crystal, symmetry, system, theory, remark, result
alpha-O2Te, -, P_O, DD-RSH-CAM, this charge state isn't settled, "r_min(P–O), charge state q = 0 1.50 Å; off-centre displacement of the P atom at charge 0 1.79 Å"
GaInO4Zn, "R3m, rhombohedral", "P_O, lattice site of multiplicity 3 and Wyckoff letter a, bonded to 3 Ga, bond lengths averaging 1.91 Å", HSE06 hybrid DFT, this charge state isn't settled, "r_min(P–O), charge state q = +7 1.54 Å; off-centre displacement of the P atom at charge +7 2.66 Å; off-centre displacement of the P atom at charge +5 2.49 Å"